evGW@r²SCAN predicts that LiBa₂CuSb₂ in P6̄m2, No. 187 has a calculated E_g (direct) of 1.126 eV.